Simulation summary

Formula  Case  Method  Remark  Most negative segregation energy among the sites, from the most stable site in bulk Rh (negative = attractive) [eV]
Mn-doped Σ9 (221)[1-10] symmetric tilt grain boundary in fcc Rh  segregant areal density 1.15 nm^-2  RPBE  the same calculation in r2SCAN missed its lab check  -0.08